Simulation summary

crystal, symmetry, system, method, "relative contribution of four-phonon processes to the scattering of heat-carrying modes at 300 K, from the Boltzmann transport equation with the PBEsol functional [%]", PBEsol BTE phonon MFP at 50% thermal conductivity accumulation at 300 K [nm]
ThCeO4, P4/mmm, temperature: 300, PBEsol, 4, 18.1
Th2SrN2F4, I4/mmm, temperature: 300, PBEsol, 8, 17.8